Calculated properties

Ag2SrSiSe4 (I-42m) / HSE06 hybrid DFT / calculated Eg (direct) 1.78 eV / crystal density 5.30 g cm⁻³ / energy above the convex hull of competing phases -20 meV/atom